{"compound": "Cu2FeInTe4", "space_group": "I-4", "method": "r²SCAN+rVV10", "C16 [GPa]": 0.0}
{"compound": "monoclinic Rb3YU2Se6", "space_group": "C2/m", "method": "r²SCAN+rVV10", "E_hull [meV per atom]": 3, "cohesive energy per atom [eV/atom]": 4.68, "density ρ [g/cm^3]": 5.68}
{"compound": "C13H18N4O3", "space_group": "C2/c", "method": "r²SCAN+rVV10", "ΔE(VB1–VB2) [eV]": 0.10}
{"compound": "monoclinic Hf2Zr3Ni2", "space_group": "C2/m", "method": "r²SCAN", "heat of formation [eV/atom]": -0.24}
{"compound": "hexagonal Zr3Nb2Ir3", "space_group": "P6_3/mcm", "method": "r²SCAN", "heat of formation [eV/atom]": -0.76}
{"compound": "orthorhombic Cm2Se2S", "space_group": "Cmcm", "method": "r²SCAN+rVV10", "effective mass of electrons [m_e]": 0.50}
{"compound": "La6MgZn", "space_group": "I4/mmm", "method": "r²SCAN", "5d orbital population per La atom (occupied states)": 2.4, "occupied La 5d band center relative to the Fermi level [eV]": -0.98, "4f orbital population per La atom (occupied states)": 0.1, "occupied La 4f band center relative to the Fermi level [eV]": -0.65, "3d orbital population per Zn atom (occupied states)": 10, "occupied Zn 3d band center relative to the Fermi level [eV]": -6.99}
{"compound": "triclinic Mn3Fe2Sn(PO4)6", "space_group": "P1", "method": "r²SCAN+U", "C44 [GPa]": 57.6, "C55 [GPa]": 51.0, "C66 [GPa]": 58.2, "C14 [GPa]": -6.4, "C15 [GPa]": 7.1, "C16 [GPa]": 2.6}
{"compound": "cubic NiSbSe", "space_group": "P2_13", "method": "r²SCAN", "Ni 3d partial density of states at the Fermi level per eV per Ni atom": 0.69, "Sb 5s partial density of states at the Fermi level per eV per Sb atom": 0.087, "Sb 5p partial density of states at the Fermi level per eV per Sb atom": 0.21, "Se 4p partial density of states at the Fermi level per eV per Se atom": 0.32}
{"compound": "orthorhombic Nb4W3Rh", "space_group": "Pmmm", "method": "r²SCAN", "C11 [GPa]": 378, "C12 [GPa]": 175, "C13 [GPa]": 171, "C22 [GPa]": 351, "C23 [GPa]": 190, "C33 [GPa]": 358}
{"compound": "AA-stacked graphite (carbon)", "method": "r²SCAN+rVV10", "real dielectric function ε1(633 nm)": 4.4, "optical dielectric constant (imaginary part, 633 nm)": 5.4}
{"compound": "Rb2CeInBr6", "space_group": "P21/c", "method": "r²SCAN+U", "4p orbital population per Rb atom (occupied states)": 6.0, "DOS-weighted average of E − E_VBM over occupied Rb 4p states [eV]": -10.43, "5d orbital population per Ce atom (occupied states)": 1.6, "4f orbital population per Ce atom (occupied states)": 1.2, "DOS-weighted average of E − E_VBM over occupied Ce 4f states [eV]": -0.13, "5s orbital population per In atom (occupied states)": 1.9}
{"compound": "rhombohedral Ir2AuSi4", "space_group": "R-3m", "method": "r²SCAN", "average volume per atom [Å^3/atom]": 16.1}
{"compound": "trigonal Tl2Pd3PtS6", "space_group": "P-3m1", "method": "r²SCAN", "effective mass of electrons [m_e]": 0.53}
{"compound": "orthorhombic Sr2Pd3Au4", "space_group": "Fmmm", "method": "r²SCAN", "reflectance at a wavelength of 450 nm [%]": 53, "reflectance at a wavelength of 550 nm [%]": 58, "reflectance at a wavelength of 633 nm [%]": 58, "reflectance at a wavelength of 650 nm [%]": 58}
{"compound": "tetragonal TiNi4Si2", "space_group": "P4_2/mnm", "method": "r²SCAN", "ρλ product along the least favorable axis [×10⁻¹⁶ Ω m²]": 26.0}
{"compound": "triclinic Li2Sb4S7", "space_group": "P-1", "method": "r²SCAN+rVV10", "distance between the nearest antimony and sulfur atoms [angstrom]": 2.43, "distance between the nearest lithium and sulfur atoms [angstrom]": 2.50}
{"compound": "tetragonal Nb2WO6", "space_group": "P4_2/mnm", "method": "HSE", "maximum magnitude of the atomic-sphere moment μ(W) [Bohr magnetons]": 1.19, "maximum magnitude of the atomic-sphere moment μ(Nb) [Bohr magnetons]": 0.27}
{"compound": "tetragonal YMnCoGe2", "space_group": "I-4m2", "method": "r²SCAN", "absolute value of the nuclear quadrupole coupling constant of germanium [MHz]": 36.0, "highest Ge NQR frequency [MHz]": 5.74}
{"compound": "orthorhombic Rb2NaTiCl6", "space_group": "Immm", "method": "r²SCAN+U+rVV10", "average volume per atom [Å^3/atom]": 26.4}
{"compound": "monoclinic ZrNb3Ir6", "space_group": "P2_1/m", "method": "r²SCAN", "average volume per atom [Å^3/atom]": 15.8}
{"compound": "CePt2Sn2", "space_group": "P4/nmm", "method": "r²SCAN", "5d orbital population per Ce atom (occupied states)": 2.0, "occupied Ce 5d band center relative to the Fermi level [eV]": -2.43, "4f orbital population per Ce atom (occupied states)": 1.2, "occupied Ce 4f band center relative to the Fermi level [eV]": -0.54, "5d orbital population per Pt atom (occupied states)": 9.1, "occupied Pt 5d band center relative to the Fermi level [eV]": -3.58}
{"compound": "monoclinic PbGeI4", "space_group": "C2/m", "method": "r²SCAN+rVV10", "average volume per atom [Å^3/atom]": 39.1}
{"compound": "orthorhombic YSc3As4", "space_group": "Cmmm", "method": "r²SCAN", "interband imaginary permittivity ε″ at 0.5 eV": 2.9, "interband imaginary permittivity ε″ at 0.75 eV": 0.48, "interband imaginary permittivity ε″ at 1 eV": 3.1, "interband imaginary permittivity ε″ at 1.25 eV": 16, "interband imaginary permittivity ε″ at 1.5 eV": 15, "interband imaginary permittivity ε″ at 2 eV": 13}
{"compound": "monoclinic La2YScTe4", "space_group": "P2/m", "method": "r²SCAN+rVV10", "La 5d partial density of states at the Fermi level per eV per La atom": 0.93, "La 4f partial density of states at the Fermi level per eV per La atom": 0.24, "Y 4d partial density of states at the Fermi level per eV per Y atom": 0.78, "Sc 3d partial density of states at the Fermi level per eV per Sc atom": 1.35, "Te 5s partial density of states at the Fermi level per eV per Te atom": 0.006, "Te 5p partial density of states at the Fermi level per eV per Te atom": 0.073}
{"compound": "monoclinic C11H11F2NO3", "space_group": "P2_1", "method": "r²SCAN+rVV10", "electron effective mass at 4° from the normal to the bc plane [m_e]": 5.6, "me*[010] [m_e]": 9.9, "effective mass mn* for electrons 4° away from the c axis [m_e]": 22}
{"compound": "Zr3Ti2Co3", "space_group": "Cmcm", "method": "r²SCAN", "Vzz(Ti) [×10²¹ V/m²]": -1.17, "Ti-site field-gradient asymmetry parameter": 0.33, "absolute value of the nuclear quadrupole coupling constant of titanium [MHz]": 6.99, "highest Ti NQR frequency [MHz]": 1.48}
{"compound": "orthorhombic V3Pd2Pt3", "space_group": "Immm", "method": "r²SCAN", "Vzz(Pd) [×10²¹ V/m²]": -2.88, "Pd-site field-gradient asymmetry parameter": 0.71, "absolute value of the nuclear quadrupole coupling constant of palladium [MHz]": 46.0, "highest Pd NQR frequency [MHz]": 12.8}
{"compound": "hexagonal LuPdZn", "space_group": "P-62m", "method": "r²SCAN", "L*": 80, "a*": 7, "b* (CIELAB color)": 10, "CIELAB chroma C*": 12}
{"compound": "monoclinic C15H13FN2O", "space_group": "C2", "method": "r²SCAN+SOC", "valence-band spin splitting [meV]": 0.00, "SOC-induced conduction-band spin splitting [meV]": 0.00}
{"compound": "orthorhombic Cs2CuP", "space_group": "Cmcm", "method": "r²SCAN+rVV10", "distance between the nearest copper and phosphorus atoms [angstrom]": 2.22, "distance between the nearest cesium and copper atoms [angstrom]": 3.53}
{"compound": "Sr2Rh3Ge", "space_group": "R-3m", "method": "r²SCAN", "Vzz(Ge) [×10²¹ V/m²]": -6.62, "Ge-site field-gradient asymmetry parameter": 0.00, "absolute value of the nuclear quadrupole coupling constant of germanium [MHz]": 31.4, "highest Ge NQR frequency [MHz]": 5.23}